Calculated properties

CaCN₂ (space group R-3m, rhombohedral) was studied in GGA-PBEsol, where its theoretical smallest valence-to-conduction band gap at the same k-point equals 4.269 eV.